Within PBEsol, a (010)-oriented Hf2CuSi4 surface (space group No. 63) is found to have a surface energy of 1.91 J/m2. a (201)-oriented CaNi(SO4)2 surface (space group No. 12) was studied in r2SCAN+U, where its surface energy equals 0.52 J/m2. The (331) surface of zinc-blende GaSb (space group F-43m) was studied in r2SCAN+rVV10 (remark: may be polar), where its surface energy equals 0.85 J/m2. a (100)-oriented RbAlSiO4 surface (space group No. 62) was studied in r2SCAN, where its surface energy equals 1.14 J/m2. Within r2SCAN+rVV10, a (110)-oriented Mo8ClF47 surface (space group No. 107) is found to have a surface energy of 0.05 J/m2. a (100)-oriented AgBi4Cu3W8O32 surface (space group No. 2) was studied in r2SCAN (remark: perhaps lowered by a distortion), where its surface energy equals 0.51 J/m2. Within r2SCAN+rVV10, the (100) surface of Cs2KSbBr6 (space group Fm-3m) is found to have a surface energy of 0.17 J/m2. Within r2SCAN, a (10-1)-oriented CoNi3Si4 surface (space group No. 6) (spin-restricted) is found to have a surface energy of 2.18 J/m2. Within r2SCAN, the (010) surface of KSr4(BO3)3 (space group Ama2) is found to have a surface energy of 0.82 J/m2. The (101) surface of Mg4Ga8TiSn3N16 (space group I-4m2) was studied in r2SCAN (remark: may be polar), where its surface energy equals 2.23 J/m2. The (310) surface of β-Ta (space group P42/mnm) was studied in r2SCAN, where its surface energy equals 2.79 J/m2. In the lab, Ta (Im-3m) shows a mean surface energy of 2.5 J/m² (solid-vapor, at the melting point). Within r2SCAN+rVV10, a (100)-oriented anatase titanium(IV) oxide surface (space group No. 141) is found to have a surface energy of 0.91 J/m2. Measurements on TiO2 (anatase, I41/amd) find a mean surface energy of 0.7 J/m². a (120)-oriented Cd5OS4 surface (space group No. 82) was studied in r2SCAN+rVV10, where its surface energy equals 0.63 J/m2. a (20-21)-oriented 4H-carborundum surface (space group No. 186) was studied in r2SCAN (remark: may be polar), where its surface energy equals 3.45 J/m2. Experimentally, SiC (phase not stated) has a mean surface energy of 2.8 J/m² (ceramic). Within r2SCAN, the (100) surface of LaGd3Ta12O36 (space group Cm) is found to have a surface energy of 1.19 J/m2. a (20-1)-oriented Sc2FeSi2 surface (space group No. 12) (spin-restricted) was studied in PBEsol, where its surface energy equals 1.38 J/m2.